Calculated properties

At the HSE06 hybrid DFT level, a Hf atom (bonded to 8 O at 2.08 to 2.46 Å; 2.1 Å into the amorphous HfO2 from the SiO2/HfO2 interface nearest the channel's upper face) in a stack of HfO2/SiO2 on Si0.75Ge0.25(001) pseudomorphically strained to Si (remark: one small model of the interface; the alloy is an ordered stand-in) shows a hafnium partial atomic charge (IAO scheme, ground state) of 1.53 e.